Calculated properties

Task: estimate the PET-OMAD-S (machine-learned potential) result for TiOsRuSi (space group F4̄3m).
Answer: average volume per atom 13.2 Å^3/atom

Q: What does r²SCAN give for the neutral V_Se defect in FeSeO₃F (space group P2₁/c) (supercell of 48 atoms) (remark: not the ground state; doubtful: the result may have an error that comes from the set-up or the analysis)?
A: The average outward displacement of the defect's nearest neighbors is -0.236 Å.

Q: What does LDA+SOC give for the neutral V_Pa defect in PaP₂ (protactinium diphosphide) (space group P4/nmm) (supercell of 24 atoms)?
A: The density of states within about 0.4 eV of the Fermi energy is 0.712 states/eV per atom.

Task: estimate the LDA result for the Br_Te defect (3-fold site) in AsTe₂ (space group C2/m) (1-in-24 replacement).
Answer: energy of substitution -0.88 eV

Task: estimate the r²SCAN result for Ag₅Cu (space group Cm).
Answer: density of states within about 0.2 eV of the Fermi energy 0.260 states/eV per atom

Task: estimate the r²SCAN result for the (110) surface of Co₃Al (space group Fm3̄m) (d_slab = 4.0 Å).
Answer: density of states within about 0.2 eV of the Fermi energy 0.797 states/eV per atom, spin polarisation near the Fermi level -53.83 % and largest atomic spin magnetic moment 2.003 μB

Task: estimate the HSE12s result for the (110) surface of TiRh5Ga4 (space group P4/mmm) (4.2 Å film).
Answer: workfunction 4.54 eV

Task: estimate the HSE result for the (100) surface of LaCuAuGe₂ (space group I4̄m2) (d_slab = 10.7 Å) (remark: doubtful: it includes the strain energy of another functional's geometry).
Answer: specific surface energy 1.27 J/m2

Q: What does PET-MAD-S 1.6 (machine-learned potential) give for the neutral V_La defect (14-fold site) in La₃GeN (space group C2/m) (30-atom supercell, elemental reference states)?
A: The ΔEf is 1.18 eV.

Q: What does GGA-PBEsol give for the Au_Ti defect in D022 titanium trialuminide (1-in-9 replacement)?
A: The energy of substitution is 1.43 eV.

Q: What does r²SCAN give for the (101̄1) surface of CoPt₄ (space group R3̄m) (d_slab = 9.4 Å) (remark: doubtful)?
A: The workfunction is 5.36 eV.

Task: estimate the r²SCAN result for the neutral Al_Pd defect (site 1 of 5) in Sc₃Pd₁₂Al (space group P4/mmm) (supercell of 32 atoms).
Answer: average outward displacement of the defect's nearest neighbors -0.053 Å and maximum change in position of a host atom 0.094 Å

Task: estimate the HSEsol result for TiIrSi (space group Pnma).
Answer: density of states within about 0.4 eV of the Fermi energy 0.488 states/eV per atom

Q: What does GGA-PBEsol give for NaSr₂O₆At (space group Fm3̄m) (remark: doubtful)?
A: The average high-frequency dielectric constant is 3.795 and the n∞ (orientational average) is 1.948.

Task: estimate the r2SCAN+D3(BJ) result for the Ge_Ga defect (next to 1 In and 3 Se) in In₄Ga₂TeSe₅ (space group P3m1) (1-in-6 replacement) (remark: doubtful: the moment doesn't fit the electron count, so bands are partly filled on this k-mesh).
Answer: total spin magnetic moment of the cell 0.876 μB and largest atomic spin magnetic moment 0.146 μB

Task: estimate the r²SCAN result for MoAl₂ (space group Cmcm).
Answer: density of states within about 0.4 eV of the Fermi energy 0.275 states/eV per atom

Task: estimate the MS-PBEl result for a thin (010)-oriented layer of SrLa₅Ag₆ (~8 Å thick ({110} of the parent cubic lattice), outermost Ag replaced by Mg).
Answer: workfunction 3.44 eV

Q: What does HSE give for a neutral Pt vacancy (10-fold site) in LaPt4Zn6 (space group P-6m2) (33-atom cell, from the pure elements) (remark: doubtful: it includes the strain energy of another functional's geometry)?
A: The ΔEf is 2.06 eV.

Q: What does HSE give for the (100) surface of SrAuZnSi2 (space group I-4m2) (8.5 Å film) (remark: doubtful: it includes the strain energy of another functional's geometry)?
A: The specific surface energy is 0.95 J/m2.

Q: What does HSE give for the Rh_Ta defect in TiAl3-type TaPd₃ (1-in-9 replacement)?
A: The energy of substitution is 2.18 eV.

Task: estimate the GGA-PBEsol result for a neutral Te interstitial in Pt2Te3 (space group R-3c) (30-atom cell).
Answer: density of states within about 0.4 eV of the Fermi energy 0.509 states/eV per atom

Q: What does r²SCAN give for the Pb_Ge defect in CaMnGe₂O₇ (space group C2) (1-in-6 replacement)?
A: The total spin magnetic moment of the cell is 9 μB and the largest atomic spin magnetic moment is 2.599 μB.

Q: What does PET-MAD-S 1.6 (machine-learned potential) give for Hf substituting for V (13-fold site) in V2P (space group Pnma) (1 in 16)?
A: The energy of substitution is -0.66 eV.

Q: What does r2SCAN-L give for the (101) surface of CaAu₄Ag₂ (space group I4/mmm) (d_slab = 12.8 Å) (remark: doubtful: it includes the strain energy of another functional's geometry)?
A: The specific surface energy is 0.80 J/m2.

Task: estimate the r²SCAN result for SrZn₃ (space group Pmmn).
Answer: density of states within about 0.4 eV of the Fermi energy 0.428 states/eV per atom

Q: What does r2SCAN+SOC give for ordered Pb₂CdTe₁.₅Se₁.₅ (space group C2) (remark: doubtful: it includes the strain energy of another functional's geometry)?
A: The mixing energy relative to Pb₂CdSe₃ and Pb₂CdTe₃ in the Immm structure is 12.82 meV per atom.

Q: What does PET-OMAD-S (machine-learned potential) give for SrAu₂SiSe₄ (space group I222) (remark: doubtful: it relaxed to a cell whose proportions differ from the given one's by over 8%)?
A: The E_form is -0.66 eV atom⁻¹.

Task: estimate the HISS+SOC result for the (101̄0) surface of Mg₃Y₃PtSi₂ (space group P6̄2m) (d_slab = 6.2 Å) (remark: doubtful: it includes the strain energy of another functional's geometry).
Answer: specific surface energy 1.42 J/m2

Q: What does LDA give for the (010) surface of ordered InP₀.₅As₀.₅ (space group Cm) (d_slab = 4.2 Å)?
A: The ionisation energy is 5.37 eV.

Q: What does r²SCAN give for Ca₂Al₂O₅ (dicalcium aluminate) (space group Ima2)?
A: The calculated bandgap energy is 4.28 eV.

Q: What does HSE06+D3(BJ) give for a freestanding sheet of Ni₅SiSe₂ (space group I4/mmm) (thickness 1 layer)?
A: The density of states within about 0.2 eV of the Fermi energy is 0.405 states/eV per atom.

Q: What does rVV10 give for a freestanding sheet of ZrGeSeTe₃ (space group Cmc2₁) (thickness 1 layer)?
A: The ionisation energy is 5.01 eV.